Simulation summary

transition-state theory on rev-vdW-DF2//r2SCAN+rVV10 (no better than guessing on published processes) gives the initial uptake of MoOCl4 after the inhibitor aniline (100 Pa; a full layer wherever it stays) on clean Mo(110) vs. amorphous SiO2 with 4.1 OH/nm² (precursor at 10 Pa) (remark: this method missed its lab check on sticking probabilities; first steps on ideal surfaces, not a film's selectivity; one patch of a glass that a learned potential made; the slab has a lower form; this approach missed its lab check on selectivity; uptake on Mo(110) may be too high) a log10(R_Mo(110)/R_SiO2) for uptake at 250 °C of 2.3.